Simulation summary

formula  system  theory  remark  isotropic ⁶⁹Ga hyperfine coupling a [MHz]  axial ⁶⁹Ga hyperfine coupling b (A∥ = a + 2b) [MHz]
monoclinic gallium sesquioxide  oxygen–gallium divacancy, charge 0, spin 1/2, on the Ga site with 4 O at a mean 1.84 Å and the O site with 3 Ga at a mean 1.91 Å, about Cs symmetry, nucleus: Ga with 4 O at 1.82 to 1.87 Å, 4.29 Å from the atom with the most spin  HSE06  the isotropic part lacks core polarization  -3.93  0.39
α-gallium mononitride  defect pair of H at an interstitial site and a missing Ga atom, charge 0, spin 1, about Cs symmetry, nucleus: Ga with 4 N at 1.93 to 1.95 Å, 1.93 Å from the atom with the most spin, mean of 2 alike, the higher in isotropic coupling's size of 2 such  DD-PBE0 on HSE06 geometries  the isotropic part lacks core polarization  -48.5  -0.49